First-principles data

Q: What does r2SCAN+rVV10 give for a sheet of TaWS3Se (space group C2/m) (2 layers)?
A: The electron work function is 5.98 eV.